DFT results

GAM run on CoITe [Pmmn, No. 59] (remark: doubtful: it includes the strain energy of another functional's geometry) finished: formation energy per atom = 0.11 eV/atom
AM05 run on ClKORb₂ [Cmcm, No. 63] (remark: doubtful: it includes the strain energy of another functional's geometry) finished: formation energy per atom = -1.48 eV/atom
HSE run on La2Ru2Al [Immm] (remark: doubtful: it includes the strain energy of another functional's geometry) finished: formation energy per atom = -0.45 eV/atom
DFT-LDA run on Os₂PuSi₂ [I4/mmm, No. 139] finished: formation energy per atom = -0.56 eV/atom
PET-OMAD-S (machine-learned potential) run on AgCuPt₃W [I4/mmm, No. 139] finished: formation energy per atom = -0.14 eV/atom
r²SCAN run on Ti2VSi2 [P4/mbm] finished: formation energy per atom = -0.74 eV/atom
GGA-PBEsol run on As₂Ga₃P [Cc, No. 9] finished: formation energy per atom = -0.34 eV/atom
GGA-PBEsol run on Ca₃Ni₇Si₂ [R3̄m, No. 166] finished: formation energy per atom = -0.44 eV/atom
r²SCAN+rVV10 run on As₂STe₂ [R3̄m, No. 166] (remark: doubtful: it includes the strain energy of another functional's geometry) finished: formation energy per atom = -0.05 eV/atom
SevenNet-0 (machine-learned potential) run on Ti4NiZn [P4/mmm] (remark: doubtful: it relaxed to a cell whose proportions differ from the given one's by over 8%) finished: formation energy per atom = -0.27 eV/atom
GGA-PBEsol run on BaHfS₄Sr [P2₁/m, No. 11] finished: formation energy per atom = -1.87 eV/atom
HSE run on Se₂TeZn₃ [I4̄m2, No. 119] finished: formation energy per atom = -0.77 eV/atom
PET-OMat-S (machine-learned potential) run on Ag₅BaZn₂ [Immm, No. 71] finished: formation energy per atom = -0.12 eV/atom
HSE run on Au₂MgScSi₂ [P6̄m2, No. 187] (remark: doubtful: it includes the strain energy of another functional's geometry) finished: formation energy per atom = -0.61 eV/atom
rVV10 run on ordered HfS₀.₅Te₁.₅ [C2/m, No. 12], isolated sheet, layer number N = 1 finished: formation energy per atom = -0.88 eV/atom
GGA-PBEsol run on F₁₄Sr₄Zn₃ [P6̄2m, No. 189] finished: formation energy per atom = -3.24 eV/atom